crystal, space group, system, functional, remark, result, measured
La3SnTe2, C2/c, -, "r²SCAN, for the best-conducting or the mean polarisation", -, energy of the lowest-lying plasmon mode for the most conducting or the mean polarization 0.87 eV, -
K6CoSe4, P63mc, -, DFT (r2SCAN), -, mean atomic volume 32.1 Å³ per atom, -
BiInS2, P21/m, -, r²SCAN+rVV10, -, shear modulus G 16 GPa; Young's modulus E 43 GPa, -
chalcopyrite CdSnAs2, I-42d, temperature: 300, hybrid DFT (HSE06), -, "largest principal value of the lattice thermal conductivity tensor at 300 K (HSE06, phonon BTE) 9.34 W/m-K; mean lattice contribution to the thermal conductivity at 300 K with all elements monoisotopic (Boltzmann equation, HSE06) 9.40 W/m-K; fraction of the scattering of heat-carrying phonons arising from four-phonon (4ph) processes in an HSE06 Boltzmann transport calculation at 300 K 18.2 %; κ-weighted median phonon MFP (HSE06, BTE, 300 K) 270.1 nm; κ_lat (a axis, 300 K, HSE06 BTE) 9.26 W/m-K; lattice thermal conductivity κb at 300 K from HSE06 BTE calculations 9.26 W/m-K", thermal conductivity = 4 W/(m K) (298 K)
orthorhombic CrVO4, Cmcm, -, hybrid DFT (HSE06), -, net magnetic moment μ 0.00 Bohr magnetons per atom, -
HfTiZnN, Cmcm, -, "HSE06, intrinsic part, bands filled at 300 K", -, "spin Hall conductivity σSH from the HSE06 hybrid functional -241 ħ/e S/cm; σSH (HSE06, spin ∥ spin current) 144 ħ/e S/cm", -
Sc4Ga4O11, P1, -, perturbation theory (r²SCAN), -, electronic relative permittivity εel provided to AMSET 5.4, -
AgMg2GaS4, I-42m, carriers: holes, "HSE06 with spin-orbit coupling where it matters, at 300 K", -, HSE06 hole DOS mass 5.95 m_0, -
CsTlO2, P63/mmc, -, DFT (r2SCAN), -, theoretical direct band gap 1.53 eV, -
Sb(TeO3)Cl, Pnma, -, r²SCAN+rVV10, -, incompressibility 35 GPa, -
Li4Sn3(112), Immm, -, DFT (r2SCAN), -, E_surf 0.53 J m⁻², -
Hf4AlP(310), P4/mcc, -, DFT (r2SCAN), -, electron work function 3.78 eV, -
ZnIn2S4, R3m, -, "strained cells' levels (r²SCAN, without spin-orbit coupling)", -, deformation potential E_def of the valence band 3.0 eV, -
Ge3Te4, Pnma, -, hybrid DFT (HSE06), -, theoretical band gap Eg 0.35 eV, -
Li2SrBi2, P4/nmm, -, "r²SCAN, from the Fermi surface", -, average plasma frequency 4.76 eV, -
BiInO4, P2/c, -, DFT (r2SCAN), -, crystallographic density Dx 8.22 g cm⁻³; energy relative to the most stable decomposition products 28 meV/atom; cohesive energy per atom 3.97 eV per atom, -
Cd3Te2S, P3m1, -, DFT (r2SCAN), -, mean atomic volume 31.7 Å³ per atom, -
BiMnInO5, Pbam, -, r²SCAN+U, -, net magnetic moment μ 0.00 Bohr magnetons per atom, -
BaSrCu4V4O16, I-42d, -, r²SCAN+U, -, highest zone-centre vibrational wavenumber excluding the longitudinal-optical (LO) shift 928 cm⁻¹; strength of the most intense infrared absorption line normalised to the summed strength of all lines 25 %; integrated intensity of the strongest infrared band 5378 km/mol per formula unit; total integrated infrared absorption intensity per unit volume 65.40 km/mol per Å³; strongest IR peak wavenumber 778 cm⁻¹, -
La2IrAu, P21/m, -, "r²SCAN, for the best-conducting or the mean polarisation", above a zero of ε1 at 1.49 eV that is too damped to count, energy of the lowest-lying plasmon mode for the most conducting or the mean polarization 11.56 eV, -
ErMnAl(101), Imma, -, DFT (r2SCAN), -, E_surf 1.54 J m⁻², -
Sr2RuTaO6, P21/c, -, DFT (r2SCAN), -, maximum on-site magnetic moment 0.61 Bohr magnetons; net magnetization 0.09 T; energy by which FM order is favored over the best competing order 17 meV per magnetic atom, -
YMgNi4, F-43m, -, DFT (PBEsol), -, shear modulus G 66 GPa; Young's modulus E 170 GPa, -
Ti2CAs, P63/mmc, -, DFT (r2SCAN), -, square root of the Fermi-surface average of v_F² 3.70 10⁵ m/s; a-axis plasma frequency 3.72 eV; plasma frequency ωp along b 3.72 eV; plasma frequency along the c axis 4.95 eV, -
GaZrSe, P4/nmm, "temperature: 300, grain: 1", hybrid DFT (HSE06), -, "fraction of the scattering of heat-carrying phonons arising from four-phonon (4ph) processes in an HSE06 Boltzmann transport calculation at 300 K 11.0 %; κ-weighted median phonon MFP (HSE06, BTE, 300 K) 19.6 nm", -
Ni5O6, C2/m, -, "Meep, on r²SCAN with the gap of HSE06", -, ER of the wire-grid polarizer (WGP) at 365 nm 17.2 dB; transmission of the wire grid at 365 nm 73 %, -
Li2PdO2, Immm, -, hybrid DFT (HSE06), -, net magnetic moment μ 0.00 Bohr magnetons per atom, -
LaAu2AlGe, P4/nmm, -, DFT (r2SCAN), -, net magnetic moment μ 0.00 Bohr magnetons per atom, -
Sr2B2O5, P21/c, -, r²SCANh, -, theoretical band gap Eg 5.82 eV, -
Sc2RhAl, P4/mmm, -, DFT (r2SCAN), -, "r2SCAN pairing gap variation over the Fermi surface, with spin-orbit correction if any 199 %; r2SCAN London penetration depth λL in the clean limit, including any SOC correction 55 nm; ξ_clean (r²SCAN, incl. spin-orbit coupling correction, if any) 263 nm; λ⟨ω²⟩ (r2SCAN, with any SOC correction) 164 meV²; logarithmic moment ω_log of the Eliashberg spectral function at the r2SCAN level, after any spin-orbit correction 10.6 meV", -
Mg2Ge3O8, P4332, -, DFT (r2SCAN), -, heat of formation -2.18 eV per atom, -
Sr3Pd2, R-3, -, r²SCAN+rVV10, -, net magnetic moment μ 0.00 Bohr magnetons per atom, -